amorphous InGaZnO4, Ga atom (neighbours O at 1.90, 1.90, 1.91 and 1.96 Å; H at 1.90 Å; nearest metal Ga at 3.10 Å; 1.9 Å from the defect) at an O vacancy holding one H (charge +1; as H on metal; the missing O was bonded to 1 In and 2 Ga; nearest metals Ga at 1.9 Å, Ga at 2.1 Å, In at 2.3 Å, Zn at 2.8 Å and Zn at 3.1 Å) / r2SCAN (remark: not checked against measurements; a learned potential made the glass; includes a lasting rearrangement of the glass; without the cell's charged background, about 0.2 eV higher per unit of positive charge; with the core hole its sign may differ) / Ga 1s XPS binding energy shift (initial-state approximation) referenced to the mean of all Ga sites in the defect-free film 0.21 eV / initial-state contribution to the Ga 1s binding energy shift, referenced to the same atom with no defect present -0.02 eV